{"formula": "a free-standing (-111) film of 6 cation layers cut from monoclinic (P21/c) ZrO2", "case": "bare, doped with 1 Hf for Zr per 44 Å² cell, dopants in the second cation layer", "xc": "one-shot HSE06 on r²SCAN+rVV10 orbitals and geometries", "remark": "not checked against measurements; the k-mesh can miss a band edge", "depth of the valence band maximum below the vacuum level of the face near the dopants [eV]": 7.61, "ionization energy (IE) on the side opposite the dopants [eV]": 7.59, "electron affinity (E_vac − EC), near-dopant face [eV]": 2.53, "electron affinity (EA) at the face farther from the dopants [eV]": 2.51, "calculated E_gap (counting any surface states) [eV]": 5.1}
{"formula": "isolated slab with 8 metal-atom layers built from bulk P42/nmc HfO2 in the (112) orientation", "case": "3.6 × 3.6 × 5.2 Å cell setting, surface peroxide formed by adding 1 O per face per 36 Å² cell", "xc": "r²SCAN+rVV10", "remark": "the same calculation in HSE06 missed its lab check; the k-mesh can miss a band edge", "E_vac − E_VBM(bulk) averaged over both surfaces [eV]": 7.60}